{"formula": "NbGeAs", "sg": "P4/nmm", "case": "(0 0 1) facet", "xc": "DFT-r2SCAN", "work function φ [eV]": 5.21}
{"formula": "cubic niobium nitride", "case": "(1 0 0) facet", "xc": "DFT-r2SCAN", "work function φ [eV]": 3.00, "experiment": "NbN (Fm-3m): work function 4.72 eV (MOCVD film, few at.% C and O)"}